Computed values

1. 2H-silicon carbide (P63mc, #186), Sb_Si defect, under -0.75% of biaxial strain in the (0001) plane, 25% Sb: LDA (VWN) calculated energy separation between the highest filled and lowest empty states 0.000 eV